Calculated properties

When an O atom (bonded to 1 In, 1 Ga and 1 Zn at 1.83 to 2.17 Å) (the higher in coupling of 2 such) in non-crystalline InGaZnO4 (quenched structure 4, no defects) is calculated with r²SCAN with semicore states (remark: such values missed their lab check; a learned potential made the glass), the C_Q (e²qQ/h) of ¹⁷O is 5.41 MHz.